compound; space group; case; functional; remark; result
single Zr adatom on free-standing graphene with a divacancy whose reconstruction gives three five-membered and three seven-membered rings; -; -; HSE06+rVV10 on r2SCAN+rVV10 geometries; "not checked against measurements; a trap on the path costs more to leave; assumes that the spin changes freely"; through-plane migration barrier across the sheet from the landing site 4.50 eV
amorphous In-Ga-Zn oxide (In:Ga:Zn = 5:1:6); -; "Zn atom (bonded to 4 O; 3.50 Å from the defect) at an O vacancy with one H 2.5 Å away (charge -1; as H on metal; the missing O was bonded to 2 In and 2 Zn; the metals nearest to the vacant site are In at 1.6 Å, In at 1.9 Å, In at 2.5 Å, Zn at 2.5 Å and Zn at 2.8 Å)"; LAK on r2SCAN geometries; "such values missed their lab check; a learned potential made the glass; it may ionize in a larger cell; metals trap two of the electrons, and in HSE06 such forms are almost never as stable as charge +1; includes a lasting rearrangement of the glass; the sign means little, as η is near 1"; ⁶⁷Zn quadrupole coupling constant (C_Q) 10.7 MHz
free-standing HfO2 slab (parent phase: polar orthorhombic Pca21, orientation: (101), cation layers: 6); -; polarized along c, with F⁻ adsorbates on the positive surface and fluorine substituted for oxygen on the negative, each at a coverage of 1 per 36 Å²; r2SCAN on r2SCAN+rVV10 geometries; "not checked against measurements; the bare film is only metastable"; reaction energy ΔE_r of the bare film with HF, releasing H2O, per pair of charges placed on the faces (negative if exothermic) -4.369 eV
distorted cubic TaN(100) without adsorbates; -; "surface N atom (bonded to 4 Ta, and to Ga of the adsorbate; 0.2 Å above the adsorbate-free surface's top heavy atom) beside intact adsorbed GaEt3, surface coverage 0.65 nm⁻²"; r2SCAN+rVV10; "the thin slab distorts; the surface is metastable, as it has a lower form"; "minimum bond distance r_min(N–Ta) 2.16 angstrom; longest N–Ta bond length 2.23 angstrom; N–Ga bond length to the adsorbate 2.01 angstrom"
α-quartz SiO2(0001) with 9.7 geminal silanols per nm², after adding 2.8 HF per nm²; -; one impact of a neutral 50 eV Ar atom, incident along the normal, on a line that passes 1.49 Å from H 2.4 Å above the top and 1.65 Å from O 1.6 Å above the top, slab at 0 K, depths below the host's highest atom, negative above it; r2SCAN molecular dynamics; "the total energy wasn't well conserved; one trajectory, not a mean"; "projectile KE after 27.6 fs 25.69 eV; projectile KE after 29.6 fs 18.57 eV; projectile KE after 47.8 fs 2.87 eV; projectile KE after 94.3 fs 0.66 eV; projectile KE after 175 fs 0.21 eV; projectile KE after 252.1 fs 0.63 eV"
third intermediate in the aqueous cleavage of the Si-O bond of SiF-O at a corner of the prism Si6O9, on the edge between its two triangles, whose other corners bear H (a cluster model of SiO2) by acid hydrolysis with H3O⁺; -; "3 further explicit waters, etchant at 1 mol/L, associative path; at this point: adduct"; ωB97M-V/SMD//B3LYP-D4; -; "Si-O Wiberg bond order (bond to the leaving group) 0.41; q_IAO(central Si) 1.89 e; IAO charge on the leaving O -0.82 e"
HfZrO4; P21; Li on Zr's site, an ordered alloy, with the pure elements as reservoirs; r2SCAN with HSE06 band edges; not checked against measurements; "defect formation energy at mid-gap 6.60 eV; lowest-formation-energy charge state at midgap -3 e"
GaP (F-43m) with C on 6.25% of the Ga sites (1.5×10²¹ cm⁻³); -; periodic array of neutral dopants, at the undoped r2SCAN lattice, no spin-orbit coupling; HSE06 on r2SCAN geometries; not checked against measurements; computed E_g (undoped host) 2.263 eV